Computed values

When an O atom (bonded to 2 In and 1 Zn; 3.18 Å from the defect) at an O vacancy holding one H (charge -1; as H on metal; the missing O was bonded to 1 In, 1 Ga and 1 Zn; nearest metals In at 1.8 Å, Zn at 1.9 Å, Ga at 2.1 Å, In at 2.7 Å and In at 3.5 Å) in amorphous InGaZnO₄ is calculated with DFT-r2SCAN (remark: such values missed their lab check; a learned potential made the glass; it may ionize in a larger cell; metals trap two of the electrons, and in HSE06 such forms are almost never as stable as charge +1), the ¹⁷O quadrupole coupling constant (C_Q) is 3.99 MHz and the electric field gradient asymmetry parameter is 0.52.